InGaZnO4 in R3m, +0.8% biaxial strain parallel to (0001)
functional: r²SCAN+rVV10
remark: doubtful
hole mass (harmonic mean over directions): 1.206 m_e

ordered Ge0.5Si0.5O2 in C2221
functional: PW91
remark: doubtful
hole mass (harmonic mean over directions): 5.226 m_e

Nb2O5 in Pmm2, +4.5% biaxial strain in the (001) plane
functional: GGA-PBE
hole mass (harmonic mean over directions): 1.993 m_e
energy relative to the unstrained cell: 48.71 meV/atom
mean in-plane stress, positive in tension: 13.44 GPa

GeSi2N4 in Pm, -1.5% biaxial strain parallel to (100)
functional: GFN1-xTB (tight binding)
hole mass (harmonic mean over directions): 2.076 m_e
energy relative to the unstrained cell: 5.016 meV/atom
mean in-plane stress, positive in tension: -4.590 GPa

AgSbS2 in R3m
functional: GGA-PBEsol
hole mass (harmonic mean over directions): 0.272 m_e

Sr2SnS4 in Ama2, +2% uniaxial strain along [100], other dimensions held
functional: GLLB-SC
hole mass (harmonic mean over directions): 1.463 m_e

ordered Sn0.75Ge0.25Se in Pm
functional: optB88-vdW
hole mass (harmonic mean over directions): 0.376 m_e

W2SSe3 in P3m1, -1.5% uniaxial strain along [1-100], other dimensions held
functional: r2SCAN meta-GGA
hole mass (harmonic mean over directions): 0.763 m_e

ordered Sc0.5Al0.5N in P3m1, at 5 GPa
functional: revPBE
hole mass (harmonic mean over directions): 2.116 m_e

SnMgSSe in Pmm2, lattice parameters set to PbMgSSe values
functional: TASK
remark: doubtful
hole mass (harmonic mean over directions): 0.647 m_e

α-quartz SiO2 in P3221, +1% uniaxial strain along [0001]
functional: GLLB-SC
remark: doubtful
hole mass (harmonic mean over directions): 4.885 m_e

LiHNb2O6 in R3, at 3 GPa
functional: GGA-PBEsol
hole mass (harmonic mean over directions): 1.647 m_e